Simulation summary

When NbFeBa2O6 in #123 is calculated with MACE-MPA-0 (machine-learned potential) (remark: not the ground state), the bulk modulus B is 138 GPa.
When InAg in #166 is calculated with PBEsol, the formation energy per atom is 0.00 eV atom⁻¹.
We ran rev-vdW-DF2 on MoPI in #187 (pressure: 4 GPa) and found that its mean atomic volume is 19.5 Å3/atom.
We ran PBE on InNi4Si in #187 and found that its mean atomic volume is 12.5 Å3/atom.